crystal, space group, case, theory, principal ¹³C hyperfine value (smallest in size) [MHz], principal ¹³C hyperfine value (middle in size) [MHz], principal ¹³C hyperfine value (largest in size) [MHz], core-polarization part of the isotropic ¹³C hyperfine coupling [MHz]
C, Fd-3m, "Al on C's site next to a vacancy of C, charge -2, spin 1/2, about C2h symmetry, nucleus: C with 4 C at 1.53 to 1.55 Å, 2.45 Å from the atom with the most spin, mean of 4 alike", HSE06, 5.46, 5.52, 10.8, -1.63
4H-silicon carbide, -, "Ir_i center, 4H polytype, charge 0, spin 1/2, about C1 symmetry, nucleus: C with 3 Si at 1.77 to 2.08 Å and 1 Ir at 1.93 Å, with the most spin", HSE06, 12.4, 14.0, 115, -38.9